Crystal  System  Method  Remark  Result
bare W(110)  reaction Hf(MeCp)2Me(OMe) → C14H19HfO* + H* (by C-H scission; Hf(MeCp)2Me(OMe) = methoxo(methyl)bis(methylcyclopentadienyl)hafnium) at a full inhibitor layer of aniline (bound by aniline → C6H6N* + ½ H2; 2.7 per nm²), 1.48 nm² cell, gas at 10 Pa  transition-state theory on optB88-vdW//r2SCAN+rVV10  not checked against measurements; assumes that the H is carried off; with estimated vibrations  common logarithm of the net per-site reaction rate in s⁻¹ at 150 °C, competition from other reactions ignored -1.6; common logarithm of the net per-site reaction rate in s⁻¹ at 250 °C, competition from other reactions ignored -2.2; common logarithm of the net per-site reaction rate in s⁻¹ at 350 °C, competition from other reactions ignored -2.5
clean Ru(0001)  reaction Hf(NMe2)4 → Hf(NMe2)3* + NMe2* (Hf(NMe2)4 = tetrakis(dimethylamido)hafnium) at a full inhibitor layer of 1-octanethiol (bound by OctSH → C8H17S* + ½ H2; 5.7 per nm²), 1.57 nm² cell, gas at 10 Pa  transition-state theory on rev-vdW-DF2//r2SCAN+rVV10  not checked against measurements; from a constrained structure, not a true saddle; the final products' energy is unknown; with estimated vibrations  common logarithm of the net per-site reaction rate in s⁻¹ at 150 °C, competition from other reactions ignored -126.1; common logarithm of the net per-site reaction rate in s⁻¹ at 250 °C, competition from other reactions ignored -103.3; common logarithm of the net per-site reaction rate in s⁻¹ at 350 °C, competition from other reactions ignored -87.7
amorphous HfO2 surface bearing 6.7 OH groups per nm²  reaction O-H* + HfCp(OMe)3 → O-Hf(C5H5)(OMe)2* + MeOH (HfCp(OMe)3 = (cyclopentadienyl)trimethoxohafnium) at a full inhibitor layer of acetic acid (bound by AcOH + OH* → C2H3O2* + H2O; 6.7 per nm²), less one molecule per cell,, 1.19 nm² cell, gas at 10 Pa  transition-state theory on optB88-vdW//r2SCAN+rVV10  not checked against measurements; a spectator ligand has slipped on or left its metal; an unconfirmed saddle; one patch of a glass that a learned potential made; other bonds change too; with estimated vibrations  common logarithm of the net per-site reaction rate in s⁻¹ at 150 °C, competition from other reactions ignored -4.3; common logarithm of the net per-site reaction rate in s⁻¹ at 250 °C, competition from other reactions ignored -4.9; common logarithm of the net per-site reaction rate in s⁻¹ at 350 °C, competition from other reactions ignored -5.3
O-terminated TiN(111) with 1 ML O on the sites of the next N layer and H on 1/3 of the O atoms  reaction Ru(C6H6)(chd) → C12H13Ru* + H* (by C-H scission; Ru(C6H6)(chd) = (benzene)(1,3-cyclohexadiene)ruthenium), 0.93 nm² cell, gas at 10 Pa  transition-state theory on r2SCAN+rVV10  this method missed its lab check on sticking probabilities; a higher saddle may lie on the way; a structure isn't fully relaxed; other bonds change too; the product can fall back, so it assumes a further step that takes 1 s; with estimated vibrations  common logarithm of the net per-site reaction rate in s⁻¹ at 150 °C, competition from other reactions ignored -29.1; common logarithm of the net per-site reaction rate in s⁻¹ at 250 °C, competition from other reactions ignored -26.3; common logarithm of the net per-site reaction rate in s⁻¹ at 350 °C, competition from other reactions ignored -24.4; common logarithm of the net per-site reaction rate in s⁻¹ at 450 °C, competition from other reactions ignored -23.0